DFT results

diamond cubic silicon, substitutional Cd atom (CdSi), charge -1, spin 1/2, about Cs symmetry, nucleus: Si with 4 Si at 2.36 Å, 3.72 Å from the atom with the most spin, mean of 2 alike
functional: r2SCAN on HSE06 geometries
remark: sensitive to the k-mesh; the isotropic part lacks core polarization
isotropic part of the ²⁹Si hyperfine tensor: -24.0 MHz
²⁹Si anisotropic hyperfine parameter b (with A∥ = a + 2b): -4.75 MHz

beta-silicon nitride (P63/m), Hf replacing Si (HfSi), charge -1, spin 1/2, about Cs symmetry, nucleus: Si with 4 N at 1.67 to 1.74 Å, 3.24 Å from the atom with the most spin
functional: PBEsol on HSE06 geometries
remark: the isotropic part lacks core polarization
isotropic part of the ²⁹Si hyperfine tensor: -14.0 MHz
²⁹Si anisotropic hyperfine parameter b (with A∥ = a + 2b): -1.18 MHz

alpha-quartz silica, Au replacing Si (AuSi), charge -2, spin 1/2, about C1 symmetry, nucleus: Si with 4 O at 1.56 to 1.65 Å, 3.35 Å from the atom with the most spin
functional: r2SCAN on HSE06 geometries
remark: the isotropic part lacks core polarization
isotropic part of the ²⁹Si hyperfine tensor: -5.97 MHz
²⁹Si anisotropic hyperfine parameter b (with A∥ = a + 2b): -2.15 MHz

4H-silicon carbide, Cu replacing Si (CuSi), 4H polytype, charge -2, spin 1/2, on the hexagonal site of Si, about Cs symmetry, nucleus: Si with 4 C at 1.85 to 1.91 Å, 3.05 Å from the atom with the most spin, mean of 2 alike
functional: PBEsol on HSE06 geometries
remark: rough, as it's sensitive to the k-mesh; the isotropic part lacks core polarization
isotropic part of the ²⁹Si hyperfine tensor: 7.35 MHz
²⁹Si anisotropic hyperfine parameter b (with A∥ = a + 2b): -1.34 MHz